{"compound": "CaAg2Ga(10-10) surface", "space_group": "R-3m", "system": "7.8 Å slab", "method": "DFT (LDA)", "remark": "doubtful: it includes the strain energy of another functional's geometry", "surface energy [J/m2]": 1.06}
{"compound": "Sc2Ru3Al(010) surface", "space_group": "Cmmm", "system": "19.7 Å slab", "method": "hybrid DFT (HSE06)", "remark": "doubtful: it includes the strain energy of another functional's geometry", "surface energy [J/m2]": 2.04}
{"compound": "Pt3AgCu8(001) surface", "space_group": "C2/m", "system": "12.8 Å slab", "method": "r2SCAN+rVV10", "remark": "doubtful: the cells may differ in a second way, such as a distortion that only some of them made, so their differences needn't come from the stated change", "surface energy [J/m2]": 1.97}
{"compound": "Mg4Au3Ga(110) surface", "space_group": "P4/mmm", "system": "6.9 Å slab", "method": "DFT (LDA)", "remark": "doubtful: it includes the strain energy of another functional's geometry", "surface energy [J/m2]": 1.12}
{"compound": "RbK2Cl3(010) surface", "space_group": "Immm", "system": "6.4 Å slab", "method": "PET-OMAD-S (machine-learned potential)", "surface energy [J/m2]": 0.12}
{"compound": "VW2GeSi5(100) surface", "space_group": "Fmm2", "system": "9.0 Å slab", "method": "DFT-PBEsol", "surface energy [J/m2]": 2.40}
{"compound": "HfTiV2N4", "space_group": "R3m", "system": "(11-20) surface, 4.5 Å film", "method": "MACE-MPA-0 (machine-learned potential)", "surface energy [J/m2]": 2.19}
{"compound": "ordered NbW0.5Mo1.5(010) surface", "space_group": "Cmmm", "system": "13.5 Å slab", "method": "r2SCAN+SOC", "surface energy [J/m2]": 2.96}
{"compound": "PtCu5Zn6", "space_group": "Immm", "system": "(001) surface, 5.7 Å film", "method": "DFT-PBEsol", "surface energy [J/m2]": 1.53}
{"compound": "InAl2P2Sb(11-20) surface", "space_group": "P3m1", "system": "4.1 Å slab", "method": "hybrid DFT (HSE06)", "remark": "doubtful: it includes the strain energy of another functional's geometry", "surface energy [J/m2]": 0.42}
{"compound": "DyTlSe2", "space_group": "R-3m", "system": "(11-20) surface, 4.1 Å film", "method": "PET-OMat-S (machine-learned potential)", "surface energy [J/m2]": 0.36}
{"compound": "Mg3IrCu2", "space_group": "P-3m1", "system": "(10-10) surface, 3.8 Å film", "method": "TM", "remark": "doubtful: it includes the strain energy of another functional's geometry", "surface energy [J/m2]": 1.49}
{"compound": "HfTaNb(100) surface", "space_group": "I4mm", "system": "6.7 Å slab", "method": "hybrid DFT (HSE06)", "remark": "doubtful: it includes the strain energy of another functional's geometry", "surface energy [J/m2]": 2.20}
{"compound": "Sc5TiIn6(001) surface", "space_group": "Immm", "system": "19.9 Å slab", "method": "MACE-MPA-0 (machine-learned potential)", "surface energy [J/m2]": 0.96}
{"compound": "IrTe5(010) surface", "space_group": "C2/m", "system": "4.1 Å slab", "method": "DFT (LDA)", "remark": "doubtful: it includes the strain energy of another functional's geometry", "surface energy [J/m2]": 0.57}
{"compound": "Sc3Zr", "space_group": "P4/mmm", "system": "(110) surface, 6.8 Å film", "method": "vdW-DF2", "remark": "doubtful: it includes the strain energy of another functional's geometry", "surface energy [J/m2]": 1.15}
{"compound": "W2B3(100) surface", "space_group": "Imm2", "system": "6.1 Å slab", "method": "DFT (r2SCAN)", "surface energy [J/m2]": 3.46}
{"compound": "Au6GeBi2", "space_group": "P-3m1", "system": "(0001) surface, 5.8 Å film", "method": "hybrid DFT (HSE06)", "remark": "doubtful: it includes the strain energy of another functional's geometry", "surface energy [J/m2]": 0.53}
{"compound": "Ti2NbZn(100) surface", "space_group": "I4/mmm", "system": "3.9 Å slab", "method": "TM", "remark": "doubtful: it includes the strain energy of another functional's geometry", "surface energy [J/m2]": 2.15}
{"compound": "AuSn3Sb(001) surface", "space_group": "P2_1/c", "system": "17.8 Å slab", "method": "r2SCAN+rVV10", "remark": "doubtful: it includes the strain energy of another functional's geometry", "surface energy [J/m2]": 0.47}
{"compound": "MgCd2Hg2Te5", "space_group": "Imm2", "system": "(010) surface, 6.9 Å film", "method": "DFT-PBEsol", "surface energy [J/m2]": 0.27}
{"compound": "Sc5Co2In4(100) surface", "space_group": "Pbam", "system": "3.7 Å slab", "method": "DFT (r2SCAN)", "surface energy [J/m2]": 1.29}
{"compound": "rutile VO2", "space_group": "P42/mnm", "system": "(101) surface, 9.5 Å film", "method": "DFT-PBEsol", "surface energy [J/m2]": 1.01}
{"compound": "CuAl4(0001) surface", "space_group": "R-3m", "system": "11.1 Å slab", "method": "DFT (r2SCAN)", "surface energy [J/m2]": 0.80}